Calculated properties

transition-state theory on optB88-vdW//r2SCAN+rVV10 run on pristine Mo(110), reaction Ru(tmm)(CO)3 → C7H5O3Ru* + H* (by C-H scission; Ru(tmm)(CO)3 = tricarbonyl(trimethylenemethane)ruthenium) at a full inhibitor layer of acetic acid (bound by AcOH → C2H3O* + O* + ½ H2; 3.9 per nm²), 10 Pa gas pressure, 1.54 nm² cell (remark: not checked against measurements; an unconfirmed saddle; assumes that the H is carried off; the inhibitors move aside, over an unknown barrier; with estimated vibrations) finished: log10(r_net / s⁻¹) per site at 150 °C, competing reactions neglected = -3.1, log10(r_net / s⁻¹) per site at 250 °C, competing reactions neglected = -3.1, log10(r_net / s⁻¹) per site at 350 °C, competing reactions neglected = -3.0
transition-state theory on rev-vdW-DF2//r2SCAN+rVV10 run on pristine Ru(0001), reaction HfCp(NMe2)3 → C11H22HfN3* + H* (by C-H scission; HfCp(NMe2)3 = (cyclopentadienyl)tris(dimethylamido)hafnium) at a full inhibitor layer of pyridine (bound by pyridine → pyridine*; 2.5 per nm²), 10 Pa gas pressure, 1.57 nm² cell (remark: not checked against measurements; a product has no bond to the surface, and might desorb; an unconfirmed saddle; assumes that the H is carried off; with estimated vibrations) finished: log10(r_net / s⁻¹) per site at 150 °C, competing reactions neglected = -8.4, log10(r_net / s⁻¹) per site at 250 °C, competing reactions neglected = -8.1, log10(r_net / s⁻¹) per site at 350 °C, competing reactions neglected = -7.9
transition-state theory on rev-vdW-DF2//r2SCAN+rVV10 run on OH-terminated amorphous Ta2O5 (4.7 OH nm⁻²), reaction Ru(tmm)(CO)3 → Ru(tmm)(CO)2* + CO (Ru(tmm)(CO)3 = tricarbonyl(trimethylenemethane)ruthenium), 10 Pa gas pressure, 1.27 nm² cell (remark: this method missed its lab check on sticking probabilities; one patch of a glass that a learned potential made; the slab has a lower form) finished: log10(r_net / s⁻¹) per site at 150 °C, competing reactions neglected = -12.1, log10(r_net / s⁻¹) per site at 250 °C, competing reactions neglected = -9.9, log10(r_net / s⁻¹) per site at 350 °C, competing reactions neglected = -8.5, log10(r_net / s⁻¹) per site at 450 °C, competing reactions neglected = -7.4
transition-state theory on HSE06-D3(BJ)//r2SCAN+rVV10 run on OH-terminated amorphous Al2O3 (7.2 OH nm⁻²), reaction Mo(CO)6 → Mo(CO)5* + CO at a full inhibitor layer of 1-octanethiol (bound by OctSH + OH* → C8H17S* + H2O; 4.5 per nm²), less one molecule per cell,, 10 Pa gas pressure, 1.11 nm² cell (remark: not checked against measurements; from a constrained structure, not a true saddle; one patch of a glass that a learned potential made; the final products' energy is unknown; the slab has a lower form; with estimated vibrations) finished: log10(r_net / s⁻¹) per site at 150 °C, competing reactions neglected = -50.9, log10(r_net / s⁻¹) per site at 250 °C, competing reactions neglected = -41.2, log10(r_net / s⁻¹) per site at 350 °C, competing reactions neglected = -34.6
transition-state theory on HSE06-D3(BJ)//r2SCAN+rVV10 run on OH-terminated amorphous SiO2 (4.1 OH nm⁻²), reaction O-[C4H12NSi]* + Hf(NMe2)4 → O-Hf(NMe2)3* + [C4H12NSi]NMe2 (Hf(NMe2)4 = tetrakis(dimethylamido)hafnium) at a full inhibitor layer of bis(dimethylamino)dimethylsilane (bound by SiMe2(NMe2)2 + H* → SiC4H12N* + C2H7N; 2.1 per nm²), 10 Pa gas pressure, 1.45 nm² cell (remark: not checked against measurements; one patch of a glass that a learned potential made; the slab has a lower form; with estimated vibrations) finished: log10(r_net / s⁻¹) per site at 150 °C, competing reactions neglected = -22.5, log10(r_net / s⁻¹) per site at 250 °C, competing reactions neglected = -19.0, log10(r_net / s⁻¹) per site at 350 °C, competing reactions neglected = -16.6
transition-state theory on rev-vdW-DF2//r2SCAN+rVV10 run on pristine amorphous HfO2, reaction [C4H9S]* + MoCl5 → Cl* + [C4H9S]MoCl4 at a full inhibitor layer of butanethiol (bound by BuSH → C4H9S* + H*; 0.8 per nm²), 10 Pa gas pressure, 1.19 nm² cell (remark: not checked against measurements; one patch of a glass that a learned potential made; with estimated vibrations) finished: log10(r_net / s⁻¹) per site at 250 °C, competing reactions neglected = 1.9, log10(r_net / s⁻¹) per site at 400 °C, competing reactions neglected = 3.9, log10(r_net / s⁻¹) per site at 550 °C, competing reactions neglected = 4.0
transition-state theory on rev-vdW-DF2//r2SCAN+rVV10 run on bare W(110), reaction Hf(OiPr)4 → Hf(OiPr)3* + OiPr* (Hf(OiPr)4 = tetraisopropoxohafnium) at a full inhibitor layer of butanethiol (bound by BuSH → C4H9* + S* + ½ H2; 2.7 per nm²), 1.48 nm² cell, gas at 10 Pa (remark: not checked against measurements; an unconfirmed saddle; its electronic state is in doubt; the inhibitors move aside, over an unknown barrier; the product can fall back, so it assumes a further step that takes 1 s; with estimated vibrations) finished: log10(r_net / s⁻¹) per site at 150 °C, competing reactions neglected = -9.9, log10(r_net / s⁻¹) per site at 250 °C, competing reactions neglected = -11.2, log10(r_net / s⁻¹) per site at 350 °C, competing reactions neglected = -12.4
transition-state theory on ωB97M-V//r2SCAN+rVV10 run on a-Si3N4 slab terminated by NH2 (4.3 nm⁻²) and NH (4.3 nm⁻²), reaction N-H* + SiMe2(tBu)(NMe2) → N-SiMe2(tBu)* + HNMe2 (SiMe2(tBu)(NMe2) = (tert-butyl)(dimethylamino)dimethylsilane), 10 Pa gas pressure, 1.16 nm² cell (remark: r2SCAN+rVV10 missed its lab check on sticking probabilities; its edge-sharing tetrahedra may be unusually reactive; one patch of a glass that a learned potential made; the slab has a lower form) finished: log10(r_net / s⁻¹) per site at 150 °C, competing reactions neglected = -14.2, log10(r_net / s⁻¹) per site at 250 °C, competing reactions neglected = -12.1, log10(r_net / s⁻¹) per site at 350 °C, competing reactions neglected = -10.7, log10(r_net / s⁻¹) per site at 450 °C, competing reactions neglected = -9.7
transition-state theory on rev-vdW-DF2//r2SCAN+rVV10 run on H-terminated Si(100)-(2×1), one H per surface dimer atom, reaction Si-H* + SiH3Cl → Si-SiH2Cl* + H2, 10 Pa gas pressure, 1.18 nm² cell (remark: this method missed its lab check on sticking probabilities; with estimated vibrations) finished: log10(r_net / s⁻¹) per site at 150 °C, competing reactions neglected = -19.0, log10(r_net / s⁻¹) per site at 250 °C, competing reactions neglected = -15.0, log10(r_net / s⁻¹) per site at 350 °C, competing reactions neglected = -12.3, log10(r_net / s⁻¹) per site at 450 °C, competing reactions neglected = -10.3
transition-state theory on HSE06-D3(BJ)//r2SCAN+rVV10 run on hydroxylated m-ZrO2(-111), bridging OH coverage 4.5 nm⁻², reaction [C6H6N]* + Hf(NMe2)4 → NMe2* + [C6H6N]Hf(NMe2)3* (Hf(NMe2)4 = tetrakis(dimethylamido)hafnium) at a full inhibitor layer of aniline (bound by aniline + OH* → C6H6N* + H2O; 2.3 per nm²), 10 Pa gas pressure, 1.33 nm² cell (remark: not checked against measurements; from a constrained structure, not a true saddle; in the adsorbed product the ligand only bridges to the surface; the product can fall back, so it assumes a further step that takes 1 s; the top may be a constrained point on the way into the layer; with estimated vibrations) finished: log10(r_net / s⁻¹) per site at 150 °C, competing reactions neglected = -11.2, log10(r_net / s⁻¹) per site at 250 °C, competing reactions neglected = -13.2, log10(r_net / s⁻¹) per site at 350 °C, competing reactions neglected = -14.5
transition-state theory on ωB97M-V//r2SCAN+rVV10 run on a-Si2N2O (NH2: 1.7 nm⁻², OH: 3.4 nm⁻², NH: 3.4 nm⁻²), reaction N-H* + Hf(NEtMe)4 → N-Hf(NEtMe)3* + HNEtMe (Hf(NEtMe)4 = tetrakis(ethylmethylamido)hafnium), 10 Pa gas pressure, 1.18 nm² cell (remark: r2SCAN+rVV10 missed its lab check on sticking probabilities; crowded by its periodic images; its edge-sharing tetrahedra may be unusually reactive; one patch of a glass that a learned potential made; the slab has a lower form; with estimated vibrations) finished: log10(r_net / s⁻¹) per site at 150 °C, competing reactions neglected = 0.8, log10(r_net / s⁻¹) per site at 250 °C, competing reactions neglected = -1.3, log10(r_net / s⁻¹) per site at 350 °C, competing reactions neglected = -2.6, log10(r_net / s⁻¹) per site at 450 °C, competing reactions neglected = -3.6
transition-state theory on rev-vdW-DF2//r2SCAN+rVV10 run on pristine Co(0001), reaction AlMe2(OiPr) → AlCH3* + CH3* + C3H7O* (in which further bonds part too; AlMe2(OiPr) = isopropoxodimethylaluminium), 10 Pa gas pressure, 0.84 nm² cell (remark: this method missed its lab check on sticking probabilities; a higher saddle may lie on the way; a lower path may exist; other bonds change too; the product can fall back, so it assumes a further step that takes 1 s; with estimated vibrations) finished: log10(r_net / s⁻¹) per site at 150 °C, competing reactions neglected = 1.2, log10(r_net / s⁻¹) per site at 250 °C, competing reactions neglected = 0.6, log10(r_net / s⁻¹) per site at 350 °C, competing reactions neglected = -1.5, log10(r_net / s⁻¹) per site at 450 °C, competing reactions neglected = -3.4
transition-state theory on rev-vdW-DF2//r2SCAN+rVV10 run on bare TiN(100), reaction [C4H9O3P]H* + Hf(NMe2)4 → [C4H9O3P]Hf(NMe2)3* + HNMe2 (Hf(NMe2)4 = tetrakis(dimethylamido)hafnium) at a full inhibitor layer of butylphosphonic acid (bound by BuPO3H2 → PC4H10O3* + ½ H2; 5.6 per nm²), 1.78 nm² cell, gas at 10 Pa (remark: not checked against measurements; from a constrained structure, not a true saddle; its electronic state is in doubt; the final products' energy is unknown; with estimated vibrations) finished: log10(r_net / s⁻¹) per site at 150 °C, competing reactions neglected = -84.8, log10(r_net / s⁻¹) per site at 250 °C, competing reactions neglected = -70.0, log10(r_net / s⁻¹) per site at 350 °C, competing reactions neglected = -60.0
transition-state theory on rev-vdW-DF2//r2SCAN+rVV10 run on bare Cu(111), reaction MoCp2H2 → MoH2(C5H5)* + C5H5* (MoCp2H2 = bis(cyclopentadienyl)dihydridomolybdenum), 0.88 nm² cell, gas at 10 Pa (remark: this method missed its lab check on sticking probabilities; a higher saddle may lie on the way; the product can fall back, so it assumes a further step that takes 1 s; the saddle covers only part of the step; with estimated vibrations) finished: log10(r_net / s⁻¹) per site at 150 °C, competing reactions neglected = -5.5, log10(r_net / s⁻¹) per site at 250 °C, competing reactions neglected = -6.9, log10(r_net / s⁻¹) per site at 350 °C, competing reactions neglected = -7.9, log10(r_net / s⁻¹) per site at 450 °C, competing reactions neglected = -8.6
transition-state theory on HSE06-D3(BJ)//r2SCAN+rVV10 run on OH-terminated amorphous TiO2 (4.1 OH nm⁻²), reaction O-H* + Ru(EtCp)2 → O-Ru(EtCp)* + EtCpH (Ru(EtCp)2 = bis(ethylcyclopentadienyl)ruthenium) at a full inhibitor layer of bis(dimethylamino)dimethylsilane (bound by SiMe2(NMe2)2 + H* → SiC4H12N* + C2H7N; 2.0 per nm²), 10 Pa gas pressure, 1.46 nm² cell (remark: not checked against measurements; no saddle was found; one patch of a glass that a learned potential made; the products lie above the transition state; with estimated vibrations) finished: log10(r_net / s⁻¹) per site at 150 °C, competing reactions neglected = -19.5, log10(r_net / s⁻¹) per site at 250 °C, competing reactions neglected = -15.3, log10(r_net / s⁻¹) per site at 350 °C, competing reactions neglected = -12.8
transition-state theory on optB88-vdW//r2SCAN+rVV10 run on AlN(0001) with 0.75 ML NH2 + 0.25 ML NH3 on the surface Al atoms, reaction N-H* + HfCp(OMe)3 → N-Hf(OMe)3* + CpH (HfCp(OMe)3 = (cyclopentadienyl)trimethoxohafnium), 10 Pa gas pressure, 1.00 nm² cell (remark: r2SCAN+rVV10 missed its lab check on sticking probabilities; a lower path may exist; the polar slab has an unscreened field; with estimated vibrations) finished: log10(r_net / s⁻¹) per site at 150 °C, competing reactions neglected = -15.3, log10(r_net / s⁻¹) per site at 250 °C, competing reactions neglected = -13.4, log10(r_net / s⁻¹) per site at 350 °C, competing reactions neglected = -12.1, log10(r_net / s⁻¹) per site at 450 °C, competing reactions neglected = -11.1
transition-state theory on HSE06-D3(BJ)//r2SCAN+rVV10 run on OH-terminated amorphous InGaZnO4 (6.9 OH nm⁻²), reaction HfCl4 → HfCl3* + Cl* at a full inhibitor layer of aniline (bound by aniline + OH* → C6H6N* + H2O; 4.3 per nm²), 10 Pa gas pressure, 1.16 nm² cell (remark: not checked against measurements; an unconfirmed saddle; one patch of a glass that a learned potential made; the product can fall back, so it assumes a further step that takes 1 s; the slab has a lower form; with estimated vibrations) finished: log10(r_net / s⁻¹) per site at 150 °C, competing reactions neglected = -17.0, log10(r_net / s⁻¹) per site at 250 °C, competing reactions neglected = -16.4, log10(r_net / s⁻¹) per site at 350 °C, competing reactions neglected = -16.0